First-principles data

Si, substitutional Ga next to the Ni interstitial by HSE06 → pairing energy for p-type limit, E_F = E_v (energy cost of separating the pair) 0.68 eV, pairing energy for E_F = E_v + E_g/2 (energy cost of separating the pair) 0.11 eV, pairing energy for n-type limit, E_F = E_c (energy cost of separating the pair) 0.05 eV, pairing energy for neutral pair from neutral constituents (energy cost of separating the pair) 0.68 eV
monoclinic HfO2, substitutional Nb on the Hf site next to the N interstitial by HSE06 (remark: Nb_Hf–N_i can rearrange into a lower defect; N_i can rearrange into a lower defect) → pairing energy for (Nb_Hf–N_i)⁴⁺ from Nb_Hf⁺ + N_i³⁺ (energy cost of separating the pair) 0.00 eV, pairing energy for (Nb_Hf–N_i)³⁺ from Nb_Hf⁺ + N_i²⁺ (energy cost of separating the pair) -0.36 eV, pairing energy for (Nb_Hf–N_i)²⁺ from Nb_Hf⁺ + N_i⁺ (energy cost of separating the pair) 0.05 eV, pairing energy for (Nb_Hf–N_i)⁰ from Nb_Hf⁺ + N_i⁻ (energy cost of separating the pair) 0.70 eV